## MoF5* → MoF4* + F* on H-precovered, Si-terminated Mo3Si(110) (14.8 H/nm²), in-plane cell area 1.35 nm²
harmonic transition-state theory on r²SCAN+rVV10//rev-vdW-DF2 results
remark: the same calculation in rev-vdW-DF2 missed its lab check on clean surfaces' barriers; the layer rearranges into a higher form than its reference, and a lower one may exist; may be too fast, as any rise to the separated fragments isn't counted; further bonds break past the saddle
log10(reaction probability per collision from the gas) at 300 °C, site blocking by the layer ignored: 0.0